DFT results

Q: What does rev-vdW-DF2 give for MoO(CH3)Cl(a) → MoOCl(a) + CH3(a) on the molybdenum (110) surface (remark: an earlier saddle may be higher)?
A: The dTS(Mo-C), breaking bond is 3.00 Å, the imaginary frequency of the transition state (magnitude, rigid slab) is 126 1/cm, the net atomic Bader charges summed over the adsorbate in the transition state is -1.62 e and the zero-point energy contribution to the forward activation barrier is -0.01 eV.